Computed values

At the PET-OMat-S (machine-learned potential) level, Ir7Co (No. 225) shows a bulk modulus of 293 GPa. At the GGA-PBEsol level, Pb2SiGe3 (No. 156) shows a bulk modulus of 50 GPa. At the GGA-PBEsol level, In7NAs6 (No. 146) shows a bulk modulus of 62 GPa. According to rVV10, Hf2SiPTe2 (P-4m2) has a bulk modulus of 50 GPa. At the SOGGA level, SnScMg2 (No. 123) shows a bulk modulus of 62 GPa. According to GFN1-xTB (tight binding), Al5PAs4 (No. 82) has a bulk modulus of 68 GPa. According to GGA-PBEsol, BaCdCu2P2 (P-3m1) has a bulk modulus of 84 GPa. According to GGA-PBEsol, BiPd4Mn4Sb3 (No. 215) has a bulk modulus of 106 GPa.